Calculated properties

* reaction Mo((CH3)3CN)2(N(CH3)2)2* → Mo((CH3)3CN)2(CH3NCH2)(N(CH3)2)* + H* on Mo(110) precovered with 1.7 N(CH3)2 per nm², 1.75 nm² of surface per periodic cell: harmonic transition-state theory on RPBE//rev-vdW-DF2 (remark: may be too fast, as any rise to the separated fragments isn't counted) log10 of the reactive sticking probability at 300 °C, assuming no blocking by the layer -22.1